DFT results

Task: estimate the DFT (r2SCAN) result for an O vacancy with added 2 F near the interface of Al2O3 on GaN(0001) (0.8 Å into the amorphous Al2O3 from interface 1, the Ga face, (0001), of GaN against Al2O3) (remark: one site in one model; a lower structure may be missing; not checked against measurements).
Answer: binding energy (positive if bound) relative to 2 separate atoms of interstitial F 5.2 Å into the amorphous Al2O3 (Fermi level at the VBM of GaN) 2.12 eV and binding energy (positive if bound) relative to 2 separate atoms of interstitial F 5.2 Å into the amorphous Al2O3 (Fermi level at mid-gap of GaN) 2.12 eV

Q: What does hybrid DFT (HSE06) give for an O vacancy with added 2 F near the interface of amorphous Al2O3 on β-Ga2O3(-201) (1.1 Å into the amorphous Al2O3 from interface 1) (remark: one site in one model; a lower structure may be missing; not checked against measurements)?
A: The binding energy (positive if bound) relative to 2 separate atoms of interstitial F 5.2 Å into the amorphous Al2O3 (Fermi level at the VBM of β-Ga2O3) is -6.61 eV and the binding energy (positive if bound) relative to 2 separate atoms of interstitial F 5.2 Å into the amorphous Al2O3 (Fermi level at mid-gap of β-Ga2O3) is 4.81 eV.